DFT results

formula; symmetry; case; functional; remark; result; measured
LuAgO; P4/nmm; -; SOGGA; -; density of states within about 0.2 eV of the Fermi level 0.176 states/eV per atom; -
BNbO4; F-43m, cubic; -; DSH; -; computed band gap 8.56 eV; -
silver cadmium indium selenide AgCd2InSe4; I-42m, tetragonal; -; sX-LDA; -; volume 27.6 Å³ per atom; -
Hf2TiS5Se; Cm, monoclinic; -; r²SCAN; -; hole mass (harmonic mean over directions) 0.411 m_e; -
intermetallic La2NiZn; Amm2, orthorhombic; P = 4.5 GPa; HSE; -; lowest optical phonon at the zone centre (negative if imaginary) 53.38 cm⁻¹; -
intermetallic CaLaCoGa; F-43m, cubic; -; HSE; not the ground state; volume 25.3 Å³ per atom; -
cadmium silicon phosphide chalcopyrite; -; uniaxial strain ε = +1.2% along [110]; HSE; -; computed smallest direct gap 1.938 eV; unstrained CdSiP2 (I-42d): smallest direct gap 2.65 eV (298 K)
hafnium titanium oxide Hf2Ti2O; P4/mmm, tetragonal; -; BEEF-vdW; -; lowest optical phonon at the zone centre (negative if imaginary) 126.6 cm⁻¹; -